DFT results

formula & symmetry & case & functional & remark & surface formation energy [J m⁻²] \\
\hline
PtZrGe(11-22) slab & P-6m2 & - & DFT-r2SCAN & - & 1.05 \\
BeF2(111) slab & P-1 & - & r²SCAN+rVV10 & - & 0.52 \\
MoAg2O4(113) slab & Fddd & - & DFT-r2SCAN & - & 0.39 \\
YNaTe2(0001) slab & R-3m & - & r²SCAN+rVV10 & may be polar & 0.97 \\
ordered MgSn0.5Si0.5P2(010) slab & Pc & - & r²SCAN+rVV10 & perhaps lowered by a distortion & 1.23 \\
Pt3DySi2(10-1) slab & C2/m & - & DFT-r2SCAN & - & 1.52 \\
V2AlYbO8(112) slab & C2/m & - & DFT-r2SCAN & - & 0.72 \\
Al3SbP2 & P-4m2 & (100) surface & r²SCAN+rVV10 & - & 0.93 \\
SnCd4Zr5B8(0001) slab & R3m & - & DFT-r2SCAN & - & 0.60 \\
trirutile-type MnSb2O6(100) slab & - & - & DFT-r2SCAN & - & 1.27 \\
SrIBr & P-3m1 & (0001) surface, another cut & DFT-r2SCAN & - & 0.02 \\
BeSrI4(100) slab & I41/amd & - & r²SCAN+rVV10 & - & 0.17 \\
V4Mo3Tc & Pmmm & (110) surface & DFT-r2SCAN & - & 3.01 \\
In2Sr4N(001) slab & I41/amd & - & DFT-r2SCAN & - & 0.66 \\
Zn3Ni2Si(311) slab & Fd-3m & spin-paired calculation & DFT-r2SCAN & - & 1.60 \\
GaInTeO6(21-31) slab & P321 & - & DFT-r2SCAN & may be polar & 1.63 \\
MgBi2O4(001) slab & P21/c & - & r²SCAN+rVV10 & - & 1.08 \\
Pt17Ge9 & Cm & (001) surface & DFT-r2SCAN & - & 1.18 \\
N6H24Tl3Mg8RuF27(110) slab & P1 & - & DFT-r2SCAN & perhaps lowered by a distortion & 0.73 \\
Ga3CuO5(100) slab & C2/m & - & r²SCAN+U+rVV10 & - & 0.85 \\
ordered CuIn0.5Al0.5Te2(001) slab & I-42m & - & r²SCAN+rVV10 & - & 0.42 \\
BiGa8As7(311) slab & F-43m & - & DFT-r2SCAN & - & 0.74 \\
BeRb2SiO4(331) slab & F-43m & - & DFT-r2SCAN & - & 0.53 \\
Be3Cd2Se4S(1-10) slab & P1 & - & r²SCAN+rVV10 & - & 0.55 \\
ordered Ta0.75Nb0.25N(11-21) slab & P-62m & - & DFT-r2SCAN & - & 2.68 \\
YScSe3 & Fddd & (102) surface & r²SCAN+rVV10 & - & 0.73 \\
InTlCl2(201) slab & P213 & - & r²SCAN+rVV10 & - & 0.25 \\
hexagonal Laves phase Al2Zr(20-21) slab & - & - & DFT-r2SCAN & - & 1.75 \\
BeNi6Nb(111) slab & Pm-3m & - & DFT-r2SCAN & - & 2.37 \\
Tl4SiCS6(01-1) slab & P-1 & - & r²SCAN+rVV10 & perhaps lowered by a distortion & 0.27 \\
CdCu2Ge3S8(101) slab & P-4 & - & DFT-r2SCAN & - & 0.47 \\
ScNiPt6 & Fm-3m & (331) surface & DFT-r2SCAN & - & 1.91 \\